Within r²SCAN, Yb3PbB (Pm-3m) is found to have a shear modulus G of 32.7 GPa and an elastic modulus (E) of 80 GPa. Cr6IrSi (Pm-3) was studied in PBE, where its shear modulus G equals 144 GPa and its elastic modulus (E) equals 365 GPa. GdMgZn2 (Fm-3m) was studied in r²SCAN, where its shear modulus G equals 40 GPa and its elastic modulus (E) equals 100 GPa. Within r²SCAN, orthorhombic ScRuSi is found to have a shear modulus G of 58 GPa and an elastic modulus (E) of 154 GPa. Cs2CdPdF6 (Fm-3m) was studied in r2SCAN+rVV10, where its shear modulus G equals 31 GPa and its elastic modulus (E) equals 82 GPa. Within r²SCAN, AlTiBO5 (P2_1) is found to have a shear modulus G of 121 GPa and an elastic modulus (E) of 305 GPa. CaCu5 (P6/mmm) was studied in r²SCAN, where its shear modulus G equals 43 GPa and its elastic modulus (E) equals 113 GPa. BaAgP (I4_1md) was studied in r2SCAN+rVV10, where its shear modulus G equals 32 GPa and its elastic modulus (E) equals 82 GPa. Within r²SCAN, PtIn2Te4 (I4/m) is found to have a shear modulus G of 17 GPa and an elastic modulus (E) of 40 GPa. Within r²SCAN, YRu2Ge2 (I4/mmm) is found to have a shear modulus G of 67 GPa and an elastic modulus (E) of 175 GPa. Within r²SCAN, chalcopyrite-type LiPN2 is found to have a shear modulus G of 107 GPa and an elastic modulus (E) of 258 GPa. Mg5As2O10 (P-1) was studied in PBE, where its shear modulus G equals 65.3 GPa and its elastic modulus (E) equals 163 GPa. ScBC (P-6m2) was studied in r²SCAN, where its shear modulus G equals 225 GPa and its elastic modulus (E) equals 510 GPa. HoLuS2 (R-3m) was studied in PBE, where its shear modulus G equals 42 GPa and its elastic modulus (E) equals 111 GPa. MgTi3CN3 (Pm-3m) was studied in r²SCAN, where its shear modulus G equals 210 GPa and its elastic modulus (E) equals 497 GPa. Ta7W9Mo2 (P-3m1) was studied in r²SCAN, where its shear modulus G equals 108 GPa and its elastic modulus (E) equals 286 GPa.